Computed values

Br4HgTl2 (C2/m), (1 1 0) facet, t_film = 8.4 Å; HSE06 hybrid DFT; ionization energy: 6.89 eV